Simulation summary

- MeOH adsorbed on amorphous InGaZnO4 with 6.9 OH per nm², coverage 0.86 per nm², reacted: split into CH3O (on Ga) and H (on O), 1 O-H bond opened: RPBE-D3//r²SCAN+rVV10 (remark: not checked against measurements; one small patch, and a learned potential made the glass; the surface is metastable, as it has a lower form; other products may be lower) reactive adsorption energy from the gas (negative if exothermic) -1.15 eV
- α-cristobalite SiO2(101) with 4.9 Si-H per nm², reaction HfCl4 → HfCl3* + Cl* (opening one of the surface's Si-O bonds), 1.63 nm² cell, gas at 10 Pa: transition-state theory on ωB97M-V//r²SCAN+rVV10 (remark: r2SCAN+rVV10 missed its lab check on sticking probabilities; with estimated vibrations) log10 of the rate constant of the reaction from the adsorbed state in s⁻¹ (250 °C) -2.3